DFT results

BEEF-vdW gives CsAgO in I4/mmm a calculated minimum direct band gap of 1.479 eV.
HSE06 predicts that Co₄PdFe in Pmm2, No. 25 has a calculated energy band gap of 0.00 eV.
GGA-PBEsol predicts that UBi₂ in P4/nmm, No. 129 (remark: not the ground state) has a C13 of 37.54 GPa, a C33 of 119.9 GPa, a C44 of 23.40 GPa, a max. atomic spin moment ms of 1.970 μB and a polycrystalline Poisson's ratio ν (Hill average) of 0.338. As measured, it has an ordered moment of 2.1 μB (for U, 80 K).
GGA-PBEsol predicts that Co₃Ga in Pm3̄m, No. 221 (+1% (001) biaxial strain) has a mL (most magnetic element) of 0.085 μB, a strain energy of 0.643 meV per atom and an average in-plane stress (tensile positive) of 0.830 GPa.